Calculated properties

Compound & Space group & Case & Theory & Result \\
\hline
IrMn & C2/m, #12 & -1.5% biaxial strain in the (001) plane & DFT-PBEsol & d_max from Ir to its first coordination shell 2.643 Å; strain perpendicular to the (001) plane 0.568 % \\
IrCu3Al8 & C222 & +1.5% biaxial strain in the (010) plane & DFT-r2SCAN & d_max from Ir to its first coordination shell 2.589 Å; strain perpendicular to the (010) plane -1.154 % \\
TaMoIrCo5 & Amm2 & +1% biaxial strain in the (001) plane & DFT-PBE & d_max from Ir to its first coordination shell 2.711 Å; strain perpendicular to the (001) plane -0.710 % \\
MnP-type iridium monosilicide & Pnma, #62 & - & DFT-PBE & d_max from Ir to its first coordination shell 2.565 Å \\